Computed values

WSTe, sheet, two layers, parallel, S over W by PBE+D3(BJ) (remark: doubtful) → electron affinity 3.01 eV
SeTe2Y2, atomically thin sheet, bilayer, parallel stacking, Te over Y by DFT-HSE06 → electron affinity 4.97 eV
SeTeW, atomically thin sheet by BLYP (remark: doubtful) → electron affinity 3.64 eV
SSeW, atomically thin sheet, bilayer, parallel stacking, S over Se by PBE+D3(BJ) (remark: doubtful) → electron affinity 3.27 eV
ZrS2, sheet, two layers, parallel, S over a deeper S by DFT-HSE06 → electron affinity 5.22 eV
Sb2SeTe2, sheet, two layers, parallel, Se over a deeper Te by DFT (LDA) (remark: doubtful) → electron affinity 4.43 eV
gallium(II) sulfide, atomically thin sheet by PBE+D3(BJ) → electron affinity 3.77 eV
ZrSSe, sheet by DFT (LDA) (remark: doubtful) → electron affinity 5.48 eV